formula, symmetry, case, theory, remark, substitution energy E_sub [eV]
K3ScTa2O9, P-3m1, "W substituting for Ta, 1 in 6", HSE06 hybrid DFT, doubtful: it includes the strain energy of another functional's geometry, -0.15
ordered In0.5Ga0.5P0.5Sb0.5, P3m1, "substitutional As on the Sb site (AsSb), 1 of 9 replaced", AM05, doubtful: it includes the strain energy of another functional's geometry, -0.33